InGa3P4 in Pm-3m by WC+SOC => density of states within about 0.4 eV of the Fermi energy 0.463 states/eV per atom
cubic cobalt iron silicide Co2FeSi in Fm-3m, zinc substitutional on silicon, 1 in 8 by vdW-DF2 => density of states within about 0.4 eV of the Fermi energy 1.059 states/eV per atom, spin polarization P close to the Fermi level -62.20 %, total magnetic moment per cell 42.81 μB, largest atomic spin magnetic moment 2.768 μB
trigonal hafnium germanide Hf10Ge7 in P-31m by HSE06 => density of states within about 0.4 eV of the Fermi energy 0.409 states/eV per atom
trigonal Ag8CuIn5 intermetallic in P3m1, zinc substitutional on silver (site 6 of 8), 3.12% Zn by PBEsol => density of states within about 0.4 eV of the Fermi energy 0.322 states/eV per atom
cubic iron germanide Fe11Ge5 in Pm-3m, neutral germanium monovacancy (site 1 of 3), 32-atom cell by r²SCAN+rVV10 => density of states within about 0.4 eV of the Fermi energy 0.668 states/eV per atom, spin polarization P close to the Fermi level -43.85 %, total magnetic moment per cell 53.93 μB, largest atomic spin magnetic moment 2.826 μB
tetragonal Ir2CoNiAl4 intermetallic in P4/mmm by HISS => density of states within about 0.4 eV of the Fermi energy 0.194 states/eV per atom, spin polarization P close to the Fermi level 24.22 %, largest atomic spin magnetic moment 1.487 μB
tetragonal MnCuZn6 intermetallic in P4/mmm, iron substitutional on manganese, 1 in 4 by r2SCAN => density of states within about 0.4 eV of the Fermi energy 0.287 states/eV per atom, spin polarization P close to the Fermi level -31.22 %, total magnetic moment per cell 12.95 μB, largest atomic spin magnetic moment 3.688 μB
Zr5Ga4 in P63/mcm, Pb substituting for Ga (8-fold site), 1 in 16 by TM => density of states within about 0.4 eV of the Fermi energy 0.927 states/eV per atom